Calculated properties

Cl_Si at the Σ3 (111)[1-10] STGB in fluorite-structured NiSi2, substituting on the most open Si site, one solute atom per 0.88 nm²
functional: DFT-r2SCAN
remark: not checked against measurements
energy change on moving the solute from a substitutional site in bulk NiSi2 to the segregation site: -2.11 eV